DFT results

Sc₂VPO₈ [P2/c, no. 13], 2:2 superlattice
functional: HSE
formation energy: -3.09 eV/atom

CsGeClBr₂ [P4mm, no. 99]
functional: r²SCAN
remark: doubtful: it includes the strain energy of another functional's geometry
formation energy: -1.41 eV/atom

Sr₂AlInBi₄ [P4/mmm, no. 123], 1:1 superlattice
functional: DFT-LDA
remark: doubtful: it includes the strain energy of another functional's geometry
formation energy: -0.40 eV/atom

Ag4PtAu [P-3m1], 4 + 4 superlattice
functional: r²SCAN
formation energy: -0.04 eV/atom

VPd₂ [Immm, no. 71]
functional: RPA@PBEsol
remark: doubtful: it includes the strain energy of another functional's geometry
formation energy: -0.35 eV/atom

MgAuB4 [P6/mmm], 2 + 2 superlattice
functional: WC
formation energy: 0.26 eV/atom

CuAgIn2Te4 [Pm], 1 + 1 superlattice
functional: GGA-PBEsol
formation energy: -0.17 eV/atom

LaZnAlGaGe [P4mm, no. 99], 2:2 superlattice
functional: PET-OMat-S (machine-learned potential)
formation energy: -0.45 eV/atom